## clean Mo(110) surface, W atom (in C4O4W; bonded to 4 C and O, and to 2 Mo of the surface) of the adsorbed product of the step W(CO)5* → W(CO)4* + CO* (earlier: W(CO)6 dissociates at its bond to CO), adsorbate coverage of 0.89 per nm²
RPBE ΔSCF on r2SCAN+rVV10 geometries results
remark: its lab check passed, but had no case like this; its calibration, in a metal, may not carry over; the product may have lower forms; less sure for a transition metal in a compound
EB(W 4f7/2) (EF = 0, calibrated to one experimental line): 31.62 eV

## orthorhombic Hf0.5Zr0.5O2 MIM structure (W(001) electrodes, O excess of 6.0 atoms/nm²), W atom (bonded to 2 O at 1.98 to 2.13 Å and 7 W at 2.70 to 3.27 Å; in the electrode's outer plane that the polarization points away from) in a stack
LAK ΔSCF on r2SCAN geometries results
remark: atoms' shifts narrowly missed their lab check; one small model of the interface; the stack has a lower, rebuilt form
EB(W 4f7/2) relative to EF, calibrated to one measured peak: 31.71 eV
ΔEB(W 4f) relative to the mean line inside the electrode: 0.67 eV

## bare W(110), surface W atom (bonded to 10 W, and to Mo of the adsorbate; level with the adsorbate-free surface's top heavy atom) beside the adsorbed product of the step MoO2Cl2 → MoO2Cl* + Cl*, coverage 0.88 per nm²
RPBE ΔSCF on r2SCAN+rVV10 geometries results
remark: its lab check passed, but had no case like this; the product may have lower forms
EB(W 4f7/2) (EF = 0, calibrated to one experimental line): 30.92 eV
binding energy offset of the tungsten 4f7/2 photoemission peak from the substrate's own peak: -0.47 eV

## W(110)/a-Al2O3/W(110) stack with 6.2 extra O atoms per nm², W atom (bonded to 1 O at 2.08 Å and 9 W at 2.58 to 3.21 Å; in the electrode's outer plane) in a stack
LAK ΔSCF on r2SCAN geometries results
remark: atoms' shifts narrowly missed their lab check; one small model of the interface; the stack has a lower, rebuilt form
EB(W 4f7/2) relative to EF, calibrated to one measured peak: 30.97 eV
ΔEB(W 4f) relative to the mean line inside the electrode: -0.22 eV

## unpassivated silicon (100) in the p(2×2) tilted-dimer structure, W atom (bonded to 6 C) of intact adsorbed W(CO)6, adsorbate coverage of 0.85 per nm²
HSE06 ΔSCF on r2SCAN+rVV10 geometries results
remark: its lab check passed, but had no case like this; its calibration, in a metal, may not carry over; at best metastable, as a reacted form is lower; less sure for a transition metal in a compound
W 4f7/2 core-electron binding energy (CEBE) from the adsorbate-free substrate's vacuum level on a scale anchored to one measured line: 36.79 eV

## bare WC(0001), ending in W, surface W atom (bonded to 3 C; level with the surface's top heavy atom; one of 12 alike)
PBEsol ΔSCF on r2SCAN+rVV10 geometries results
remark: its lab check passed, but had no case like this; the slab is probably too thin, so it may be 0.4 eV off; its calibration, in a metal, may not carry over
EB(W 4f7/2) (EF = 0, calibrated to one experimental line): 31.35 eV

## amorphous SiO2 between W(110) electrodes with 1.8 more O per nm², W atom (bonded to 2 Si at 2.48 to 2.52 Å and 10 W at 2.67 to 3.15 Å; in the electrode's outer plane) in a stack
r2SCAN ΔSCF results
remark: atoms' shifts narrowly missed their lab check; one small model of the interface; the stack has a lower, rebuilt form
EB(W 4f7/2) relative to EF, calibrated to one measured peak: 30.55 eV
ΔEB(W 4f) relative to the mean line inside the electrode: -0.55 eV

## amorphous HfO2 surface with OH at an areal density of 6.7 nm⁻², W atom (bonded to 6 F, and to O of the surface) of intact adsorbed WF6, adsorbate coverage of 0.84 per nm²
r2SCAN ΔSCF on r2SCAN+rVV10 geometries results
remark: its lab check passed, but had no case like this; one small patch, and a learned potential made the glass; partly dissociated, with a bond stretched by over 18%; its calibration, in a metal, may not carry over; a bond of the surface opens; less sure, as electrons probably drifted into a level that the hole pulls down; functionals disagree widely; less sure for a transition metal in a compound
W 4f7/2 core-electron binding energy (CEBE) from the adsorbate-free substrate's vacuum level on a scale anchored to one measured line: 41.61 eV

## bare tetragonal W2N(001), of the β-Mo2N type, surface W atom (bonded to 2 N; 0.4 Å below the surface's top heavy atom; one of 8 alike)
PBEsol ΔSCF on r2SCAN+rVV10 geometries results
remark: its lab check passed, but had no case like this; the surface is metastable, as it has a lower form; its calibration, in a metal, may not carry over
EB(W 4f7/2) (EF = 0, calibrated to one experimental line): 31.69 eV

## bare Cu(111), W atom (in C5O5W; bonded to 5 C, and to 3 Cu of the surface) of reacted W(CO)6 (split into C5O5W (on Cu) and CO (on Cu)), coverage 1.14 per nm²
RPBE ΔSCF on r2SCAN+rVV10 geometries results
remark: its lab check passed, but had no case like this; its calibration, in a metal, may not carry over; other products may be lower; less sure for a transition metal in a compound
EB(W 4f7/2) (EF = 0, calibrated to one experimental line): 31.23 eV

## α-cristobalite SiO2(101) with 4.9 single silanols per nm², W atom (bonded to O and 4 F, and to O of the surface) of intact adsorbed WOF4, coverage 0.61 per nm²
PBEsol ΔSCF on r2SCAN+rVV10 geometries results
remark: its lab check passed, but had no case like this; its calibration, in a metal, may not carry over; less sure, as electrons probably drifted into a level that the hole pulls down; functionals disagree widely; less sure for a transition metal in a compound
W 4f7/2 core-electron binding energy (CEBE) from the adsorbate-free substrate's vacuum level on a scale anchored to one measured line: 42.86 eV

## amorphous InGaZnO4 surface with OH at an areal density of 6.9 nm⁻², W atom (in F4HOW; bonded to 4 F and O, and to 2 O of the surface) of the adsorbed product of the step O-WF5* + H2O → O-WF4(OH)* + HF (earlier: WF6 binds at O-H and loses F as HF), adsorbate coverage of 0.86 per nm²
PBEsol ΔSCF on r2SCAN+rVV10 geometries results
remark: its lab check passed, but had no case like this; one small patch, and a learned potential made the glass; the surface is metastable, as it has a lower form; its calibration, in a metal, may not carry over; the product may have lower forms; less sure, as electrons probably drifted into a level that the hole pulls down; functionals disagree widely; less sure for a transition metal in a compound
W 4f7/2 core-electron binding energy (CEBE) from the adsorbate-free substrate's vacuum level on a scale anchored to one measured line: 41.12 eV